Simulation summary

PBEsol predicts that HgMg₃O₆Zn₂ (Cm) (remark: doubtful) has a hole mass (harmonic mean over directions) of 0.994 m_e. rev-vdW-DF2 gives BN₂Sc (Pmm2) a hole mass (harmonic mean over directions) of 1.263 m_e. GFN1-xTB (tight binding) predicts that WMoS4 (P-6m2) (+1.5% biaxial strain in the (0001) plane) (remark: doubtful: it relaxed to a cell whose proportions differ from the given one's by over 8%) has a hole mass (harmonic mean over directions) of 0.675 m_e, an energy relative to the unstrained cell of 5.069 meV/atom and a mean in-plane stress, positive in tension of 3.047 GPa. revTPSS gives AsCa₄KO₃ (P6̄m2) a hole mass (harmonic mean over directions) of 2.223 m_e. r²SCAN gives InI (Pm-3m) a hole mass (harmonic mean over directions) of 0.278 m_e, a shear modulus (Hill average) of 6.97 GPa, a Young's modulus (Hill average) of 18.71 GPa, an elastic constant C11 of 34.38 GPa and an elastic constant C12 of 12.39 GPa. mBJ gives LiCdAsO4 (I-4) (remark: doubtful) a hole mass (harmonic mean over directions) of 5.334 m_e. GLLB-SC predicts that ordered Hf₀.₇₅Ti₀.₂₅S₂ (P2/m) has a hole mass (harmonic mean over directions) of 0.653 m_e. PBEsol predicts that CdO₅Sn₂ (Cmcm) (remark: doubtful: the gap is so narrow that the bands may be inverted) has a hole mass (harmonic mean over directions) of 1.245 m_e. GFN1-xTB (tight binding) gives HfSi4C5 (P3m1) (remark: doubtful) a hole mass (harmonic mean over directions) of 2.001 m_e. PBE gives ordered Ge₀.₂₅Si₀.₇₅ (Cm) a hole mass (harmonic mean over directions) of 0.261 m_e. PBE predicts that ordered Pb₂Hf₀.₅Zr₀.₅SnO₆ (Amm2) (+1% isotropic strain within the (100) plane) has a hole mass (harmonic mean over directions) of 0.650 m_e. r²SCAN predicts that ordered LiCl₀.₇₅Br₀.₂₅ (Cmmm) has a hole mass (harmonic mean over directions) of 0.928 m_e. PBE predicts that CaO₆Pb₂Te (Fm3̄m) (remark: doubtful) has a hole mass (harmonic mean over directions) of 1.878 m_e. RPBE predicts that ordered Mg₀.₂₅Cd₀.₂₅Zn₀.₅O (Pmm2) (-3% isotropic strain within the (100) plane) has a hole mass (harmonic mean over directions) of 0.674 m_e. LDA predicts that Al₃Ga₂InN₆ (Cm) (at a pressure of 16 GPa) (remark: doubtful) has a hole mass (harmonic mean over directions) of 0.797 m_e. PBE gives Al₂BaHfO₆ (P4/mmm) a hole mass (harmonic mean over directions) of 2.063 m_e.